## rhombohedral PdNiF6 in R-3, (10-10) surface, 5.7 Å film
r2SCAN meta-GGA results
mean nearest-neighbor separation: 1.844 angstrom
slab thickness between the outermost nuclei: 6.188 angstrom
minimum interatomic distance: 1.724 angstrom